Simulation summary

## NaO4Re (I4_1/a), in the unit cell of NaO4I
PBEsol results
remark: doubtful
mean distance d_avg of the 4 nearest atoms from the Re site: 1.742 Å